Task: estimate the Boltzmann equation in r²SCAN result for BeZrO$_{3}$ in R$\bar{3}$c (temperature: 300).
Answer: isotropic average of the lattice thermal conductivity tensor at 300 K (Boltzmann transport, r2SCAN meta-GGA) 13.74 W m-1 K-1, κ$_{lat}$ along the lowest-conductivity axis (T = 300 K, r²SCAN) 13.5 W m-1 K-1, κ$_{L}$ anisotropy (max/min) at 300 K from the r²SCAN phonon BTE 1.03, average phonon linewidth-to-frequency ratio at 300 K from the Boltzmann transport equation with r2SCAN 1.49 % and off-diagonal fraction κ$_{OD}$/κ$_{L}$ at 300 K (BTE, r2SCAN) 2.78 %

Q: What does r2SCAN give for a (100)-oriented Pb$_{4}$Sn$_{2}$TaSbO$_{13}$ surface in C2?
A: The VBM depth below vacuum is 5.7 eV.